crystal & space group & case & method & remark & surface formation energy [J/m²] \\
\hline
tetragonal Ta$_4$MoCr(110) & P4/mmm & 4.5 Å film & HSE06 hybrid DFT & doubtful: it includes the strain energy of another functional's geometry & 2.84 \\
LiScSi$_2$O$_6$ pyroxene(001) & C2/c & 7.5 Å film & rigid-ion Morse (force field) & - & 1.82 \\
monoclinic Fe$_2$Pd$_8$Al(100) & C2/m & 19.8 Å film & r2SCAN meta-GGA & - & 1.87 \\
monoclinic PdAu$_6$In$_2$(010) & C2/m & 8.2 Å film & HSEsol & doubtful: it includes the strain energy of another functional's geometry & 1.21 \\
rhombohedral ordered In$_{0.25}$Al$_{0.75}$P$_{0.25}$As$_{0.75}$(11$\bar{2}$0) & R3m & 4.1 Å film & DFT (PBEsol) & - & 0.64 \\
tetragonal SrScP(100) & P4/nmm & 16.6 Å film & HSE06 hybrid DFT & doubtful: it includes the strain energy of another functional's geometry & 0.79 \\
monoclinic Sr$_5$SnSe$_6$(010) & C2/m & 6.5 Å film & DFT (PBEsol) & - & 0.82 \\
MgScZr & I4mm & (100) surface, 8.0 Å film & r2SCAN meta-GGA & - & 1.51 \\
CrNi2 & I4/mmm & (001) surface, 21.3 Å film & r2SCAN meta-GGA & - & 2.51 \\
Nb3W4Mo4 & C2/m & (110) surface, 8.9 Å film & DFT (PBEsol) & - & 3.28 \\
orthorhombic TiIr(010) & Cmcm & 12.2 Å film & DFT (PBEsol) & - & 2.65 \\
hexagonal Zr$_2$BTe(11$\bar{2}$0) & P6$_3$/mmc & 9.0 Å film & DFT (PBEsol) & - & 1.91 \\
tetragonal HfGeO$_4$ (hafnium germanate) & P$\bar{4}$2$_1$m & (100) surface plane, 11.6 Å film & HSE06 hybrid DFT & - & 1.00 \\
ScAu2Al & Fm-3m & (110) surface, 4.6 Å film & vdW-DF-cx & doubtful: it includes the strain energy of another functional's geometry & 1.57 \\
monoclinic MgSnFeF$_6$(100) & C2 & 5.3 Å film & r2SCAN meta-GGA & - & 0.38 \\
monoclinic ordered RbCl$_{0.8}$I$_{0.2}$(100) & C2/m & 20.5 Å film & PET-OMat-S (machine-learned potential) & - & 0.21 \\
tetragonal BaPt$_2$Al$_2$(100) & P4/nmm & 11.1 Å film & HSE03+SOC & doubtful: it includes the strain energy of another functional's geometry & 0.84 \\
tetragonal Co$_3$Pd(100) & I4/mmm & 3.6 Å film & DFT (PBEsol) & - & 2.38 \\
hexagonal RhAl$_3$(0001) & P6$_3$/mmc & 7.7 Å film & OFR2 & - & 1.48 \\
orthorhombic ordered Mg$_{0.5}$Zn$_{0.5}$S(010) & Pnma & 5.5 Å film & HSE06 hybrid DFT & - & 0.73 \\
cubic Cr$_2$FeAl(110) & F$\bar{4}$3m & 8.0 Å film & optB86b-vdW & doubtful: it includes the strain energy of another functional's geometry & 2.61 \\
ZrIn2 & I41/amd & (001) surface, 6.8 Å film & MACE-MPA-0 (machine-learned potential) & - & 1.04 \\
rhombohedral Ba$_2$PtCuZn$_6$(10$\bar{1}$0) & R$\bar{3}$m & 7.6 Å film & r2SCAN+SOC & doubtful: it includes the strain energy of another functional's geometry & 0.86 \\
tetragonal Pd$_4$Bi$_3$(101) & I4/mmm & 10.4 Å film & MACE-MPA-0 (machine-learned potential) & - & 0.76 \\
Sc3RuRh2Ga3 & P-62m & (10-10) surface, 18.9 Å film & DFT (PBEsol) & - & 1.79 \\
orthorhombic VMo$_{11}$(001) & Immm & 6.6 Å film & HSEsol & doubtful: it includes the strain energy of another functional's geometry & 3.55 \\
tetragonal BaMnP(100) & P4/nmm & 7.5 Å film & HSE06 hybrid DFT & doubtful: it includes the strain energy of another functional's geometry & 0.68 \\
Ta3AsP2 & P-6m2 & (11-20) surface, 8.3 Å film & r2SCAN meta-GGA & - & 2.48 \\
rhombohedral CsLaTe$_2$(11$\bar{2}$0) & R$\bar{3}$m & 11.7 Å film & HSE06 hybrid DFT & - & 0.41 \\
thortveitite-type scandium digermanate(110) & C2/m & 10.3 Å film & HSEsol & doubtful: it includes the strain energy of another functional's geometry & 1.01 \\
ScTiNi2 & P4/mmm & (110) surface, 4.3 Å film & MACE-MPA-0 (machine-learned potential) & - & 1.24 \\
tetragonal RuCo$_4$Ni$_2$(100) & I4mm & 6.3 Å film & BEEF-vdW & doubtful: it includes the strain energy of another functional's geometry & 2.34 \\